Computed values

Formula & Functional & Calculated smallest direct gap [eV] & measured \\
\hline
cassiterite (SnO$_2$) & r²SCAN & 1.733 & band gap = 3.6 eV (bulk) \\